Al2SiO (I-42d), (101) surface, ending in half a plane of Al over O / r2SCAN / work function 4.10 eV
(212) Co$_{13}$Ir$_{2}$ surface (P$\bar{1}$), Co$_{13}$Ir$_{2}$ termination above Co$_{13}$Ir$_{2}$ / r2SCAN / work function 5.13 eV
Hf2S3 (Cc), (30-1) surface, ending in Hf2S3 over Hf2S3 / r2SCAN / work function 4.39 eV
alpha-Ta5Si3 (I4/mcm), (001) surface, ending in Si over 2 Ta / r2SCAN / work function 4.78 eV
Heusler ScPd2In (Fm-3m), (100) surface, ending in half a plane of Pd over ScIn / r2SCAN / work function 4.28 eV
(101) Sr$_{5}$As$_{2}$OS surface (P4/mmm), half a plane of Sr$_{2}$O termination above Sr / r2SCAN+rVV10 / work function 2.34 eV
(20$\bar{1}$) NiV$_{4}$S$_{8}$ surface (C2/m), S termination above 2 S, S and 3 V / r2SCAN / work function 5.99 eV
(100) Hf$_{6}$Rh$_{7}$Al$_{16}$ surface (Fm$\bar{3}$m), 4 Al termination above Hf / r2SCAN / work function 4.27 eV
(010) MnPt$_{5}$ surface (C2/m), 2 Pt termination above 2 Pt / r2SCAN / work function 5.39 eV
(10$\bar{1}$1) ScTaN$_{2}$ surface (P6$_{3}$/mmc), N termination above Sc / r2SCAN / work function 3.43 eV
(001) YbNi surface (Pnma), YbNi termination above YbNi / r2SCAN / work function 2.96 eV
(111) C15 ZrW$_{2}$ surface, half a plane of W termination above Zr / r2SCAN / work function 3.00 eV
NbRhSb (F-43m), (100) surface, ending in NbSb over Rh / r2SCAN / work function 4.07 eV
(130) Pt$_{3}$Ge$_{2}$ surface (Cmcm), Pt termination above Ge / r2SCAN / work function 5.00 eV
(100) CsCl-type ThBi surface, half a plane of Bi termination above Th / r2SCAN+rVV10 / work function 4.71 eV
(101) Co$_{2}$ZnGa surface (I4/mmm), half a plane of Zn termination above Co / r2SCAN / work function 4.23 eV
(010) Co$_{3}$Ga$_{2}$Ge surface (Cmmm), Ga termination above Co / r2SCAN / work function 4.72 eV
(11$\bar{2}$0) DyPdIn surface (P$\bar{6}$2m), In termination above 2 Dy / r2SCAN / work function 3.41 eV
(001) Ir$_{2}$Al$_{9}$ surface (P2$_{1}$/c), Al termination above 3 Al / r2SCAN / work function 3.97 eV
(10$\bar{1}$0) ZrMn$_{6}$Sn$_{6}$ surface (P6/mmm), ZrMn$_{2}$Sn$_{2}$ termination above 2 Sn / r2SCAN / work function 4.08 eV
(0001) CaPt$_{5}$ surface (P6/mmm), 3 Pt termination above CaPt$_{2}$ / r2SCAN / work function 5.56 eV
(110) BaMg$_{4}$Sn$_{2}$ surface (P4$_{2}$/mnm), 2 Mg termination above Mg$_{2}$Sn / r2SCAN / work function 3.47 eV
(011) BaCa$_{14}$Mg surface (Amm2), 4 Ca termination above BaCa$_{3}$ / r2SCAN / work function 2.89 eV
Nb2PdSe2S4 (C2/m), (20-1) surface, ending in S over Se / r2SCAN+rVV10 / work function 5.50 eV